* triclinic C$_{16}$H$_{20}$CuN$_{4}$O$_{6}$ [P$\bar{1}$]: r²SCAN+rVV10 nearest neighbours (H–O) 0.97 Å, nearest neighbours (H–C) 1.07 Å, nearest neighbours (C–O) 1.25 Å, nearest neighbours (N–C) 1.32 Å, nearest neighbours (C–C) 1.36 Å, nearest neighbours (Cu–O) 1.94 Å
* cubic PdAgAuIn [F$\bar{4}$3m]: r2SCAN meta-GGA energy of formation -0.3 eV/atom
* Sr2Sc2Si2O [I4/mmm]: r2SCAN meta-GGA absorption of a small sphere in water (400 to 700 nm) 16 μm²/μm³, absorption of a small sphere in water (700 to 1350 nm) 5.2 μm²/μm³
* orthorhombic Sc$_{4}$Ga$_{3}$Sn [Imm2]: r2SCAN meta-GGA electrons per atom (filled shells, Sn 5s) 1.3, band centre from the Fermi level (filled shells, Sn 5s) -7.90 eV, electrons per atom (filled shells, Sn 5p) 3.1, band centre from the Fermi level (filled shells, Sn 5p) -2.73 eV